DFT results

oxygen-vacancy–chlorine complex near the interface of amorphous-Al2O3-capped monolayer MoS2, within non-crystalline Al2O3, 1.5 Å from interface no. 1 by r2SCAN+rVV10 (remark: one site in one model; includes a wider rearrangement of the stack; a lower structure may be missing; not checked against measurements) → binding energy of Cl relative to the free atom (positive = bound), Fermi energy at the valence band edge of monolayer MoS2 2.41 eV, passivation energy relative to a free Cl atom (positive for binding), mid-gap Fermi level of monolayer MoS2 3.27 eV, passivation energy relative to a free Cl atom (positive for binding), E_F at the conduction-band edge of monolayer MoS2 4.14 eV